Q: What does PBEsol give for a (110) slab of LaY₃In₂ (about 9 Å thick ({10-10} on the underlying hexagonal axes))?
A: The theoretical Eg is 0.00 eV.

Task: estimate the HSE06 result for Pt₄Ni₃Ga (100) in I4/mmm (9.6 Å film).
Answer: theoretical Eg 0.00 eV

Task: estimate the HSE06 result for the (010) surface of FeCo5Al6 in Cmmm (6.0 Å film).
Answer: theoretical Eg 0.00 eV

Task: estimate the LDA result for RbAu3Si in R3m.
Answer: theoretical Eg 0.00 eV

Task: estimate the rMS-RPBEl result for K₃NbO₂Se₂ in Fmm2.
Answer: theoretical Eg 3.27 eV

Q: What does HSE06 give for trirutile-type Li₂GeF₆?
A: The theoretical Eg is 8.80 eV.

Q: What does PBEsol give for V₂Ni₁₃ (010) in P1̄ (11.4 Å film)?
A: The theoretical Eg is 0.00 eV.

Task: estimate the GW (G0W0 from PBEsol) result for ZnHgGeTe₄ in C2.
Answer: theoretical Eg 0.73 eV